{"formula": "reaction Ru(EtCp)2* → Ru(EtCp)* + (EtCp)* on Ru(0001) precovered with 10.1 H per nm²", "case": "slab cell with a surface area of 1.59 nm²", "xc": "r2SCAN+rVV10//rev-vdW-DF2", "remark": "the same calculation in rev-vdW-DF2 missed its lab check on clean surfaces' barriers; the search may have missed a lower arrangement of the layer; DFT didn't follow the whole path", "activation energy from the adsorbed reactant [eV]": 1.55}
{"formula": "Zn–F bond cleavage in adsorbed ZnF on Mo(110), leaving Zn* and F*", "xc": "rev-vdW-DF2", "remark": "this method missed its lab check; the saddle is mainly another motion than the bond's breaking", "activation energy from the adsorbed reactant [eV]": 0.04}